DFT results

Compound	Symmetry	Theory	Remark	Result
Mg2AsP3	C2	OFR2	-	mh* (harmonic average over directions) 0.349 m_0
CsLiSnBr6	P312	r2SCAN+D3(BJ)	doubtful	mh* (harmonic average over directions) 3.851 m_0
Cs2AuBr	R-3m	vdW-DF2	doubtful	mh* (harmonic average over directions) 3.142 m_0
Nb4N4SO3	P1	r2SCAN+D3(BJ)-ATM	-	mh* (harmonic average over directions) 0.998 m_0; formation energy referenced to the P21/c phases of NbNO and NbNS 104.2 meV atom⁻¹
Cs2Hg3Zr2S8	P-1	r2SCAN	-	mh* (harmonic average over directions) 2.378 m_0
Li2CdSnSeSTe2	Cm	AM05	doubtful	mh* (harmonic average over directions) 0.725 m_0
Lu3Y2GaN6	P-6m2	PBEsol	-	mh* (harmonic average over directions) 0.290 m_0; modulus of rigidity (Hill average) 52.84 GPa; modulus of elasticity (Hill average) 141.3 GPa; second-order elastic constant C11 185.7 GPa; second-order elastic constant C12 148.6 GPa
LiCuInAlS4	I-4	vdW-DF2	-	mh* (harmonic average over directions) 1.286 m_0
BaVBiO6	P312	PBEsol	doubtful	mh* (harmonic average over directions) 2.102 m_0
Mg2Cd5Te7	Imm2	r2SCAN	-	mh* (harmonic average over directions) 0.342 m_0; modulus of rigidity (Hill average) 13.88 GPa; modulus of elasticity (Hill average) 37.27 GPa; Poisson's ratio (Hill) 0.342; longitudinal acoustic velocity (polycrystalline average) 3.361 km/s; transverse sound velocity vt of the polycrystalline aggregate 1.646 km/s
Cd2Pb2STe3	P3m1	PBEsol	-	mh* (harmonic average over directions) 0.530 m_0
KHg2InSe4	I222	r2SCAN+rVV10	-	mh* (harmonic average over directions) 1.192 m_0
SrCdNBr	R-3m	r2SCAN	doubtful	mh* (harmonic average over directions) 0.743 m_0
Rb2HOCl	P2_1/m	LDA	doubtful	mh* (harmonic average over directions) 8.383 m_0
Ga7As6P	I-4m2	LDA	-	mh* (harmonic average over directions) 0.066 m_0
Pb5Hg2S6Se	Imm2	r2SCAN	-	mh* (harmonic average over directions) 0.884 m_0